DFT results

At the r2SCAN+rVV10 level, Nb2NiSeS4 (Cmcm) shows a formation energy per atom of -1.00 eV/atom.
According to r2SCAN+rVV10, TlSmMo2O8 (Pbcn) has a compression modulus of 43 GPa.
According to r2SCAN+rVV10, Cs2Cd3S4 (Ccce) has a formation energy per atom of -1.07 eV/atom.
At the r2SCAN+rVV10 level, ordered InI0.5Br0.5 (Amm2) shows an average volume per atom of 33.8 A^3/atom.
At the r2SCAN level, ordered Mg0.75Cd0.25O (Pm-3m) shows an average volume per atom of 10.5 A^3/atom.
At the r2SCAN level, the (10-11) surface of Mo2N (P63/mmc) shows a specific surface energy of 2.94 J/m².
At the r2SCAN level, a neutral missing Fe atom (VFe) in Fe3Pt (Pm-3n) (Fe-rich) shows an E_form of 1.72 eV.
According to derived from HSE06, and from the study of doping limits (r2SCAN+rVV10, against HSE06's band edges), Li2MgSiTe4 (I-4) has a separation of the n-type and p-type Fermi-level pinning energies of 0.71 eV.